Computed values

[DFT-PBEsol] YScSe2 in P-3m1: theoretical band gap = 0.00 eV
[r2SCAN, of the electrons alone, at long wavelengths] Ba2ZrSe4 in P4_2/ncm: birefringence = 0.233, refractive index = 2.726
[DFT-r2SCAN] Na2PbSeBr2 in I4/mmm (remark: or more): hole mass in the heaviest direction = 50 mₑ
[r2SCAN with spin-orbit coupling, by independent particles and with the shift to HSE06's gap, where absorption reaches 1 per μm] Zn6Ge3Se5S7 in Cm, gap: HSE06, wavelength: 589, thickness: 500: photon energy at which absorption reaches 1 per μm with spin-orbit coupling = 3.06 eV
[DFT-r2SCAN] In3GaSn in P2_1/m: net magnetic moment = 0.00 μB per atom
[DFT-r2SCAN] Sc4MgCo6Ge6 in Im-3m (remark: the magnetic order is undecided): net magnetic moment = 0.09 μB per atom
[DFT-PBEsol] AcNbO3 in Imma, wavelength: 633, thickness: 200: least plasma energy over polarisations = 3.82 eV, ratio of the second-greatest to the greatest of the three principal plasma energies = 0.98, width of the clear window above the lowest plasmon = 0.00 eV, reflectance at 633 nm = 56 %, plasmonic quality −ε1/ε2 at 633 nm = 1.06, lightness L* = 66
[DFT-r2SCAN] K2BrCl5 in R-3m: electronic permittivity by r2SCAN = 3.33
[DD-r2SCANH with spin-orbit coupling] Cs2LiPS4 in C2: excess of the least direct gap over the band gap by DD-r2SCANH = 0.01 eV
[DFT-r2SCAN] CaPtSb in Pnma: volume = 22.3 Å³ per atom
[r2SCAN+rVV10] Ti2InB2 in P-6m2: highest plasma frequency of any direction = 4.26 eV, difference between the highest and the lowest plasma frequency = 2.09 eV
[DFT-r2SCAN] CaOsAsF in P4/nmm: resistivity at 300 K = 37.0 μΩ cm